Computed values

Formula & Symmetry & Method & Lowest zone-center optical phonon frequency (negative if imaginary) [1/cm] \\
\hline
monoclinic ordered AuAlSe$_{1.5}$S$_{0.5}$ & Pm & HSE06+D3 & 42.48 \\